Calculated properties

Zn4TeS3 (P-43m) was studied in Stillinger-Weber (force field), where its energy of mixing ΔE_mix (reference states: ZnTe and ZnS, both in space group F-43m) equals 45.20 meV/atom.

ordered ZnTe0.75S0.25 (No. 215) was studied in PBEsol, where its energy of mixing ΔE_mix (reference states: ZnTe and ZnS, both in space group F-43m) equals 42.20 meV/atom.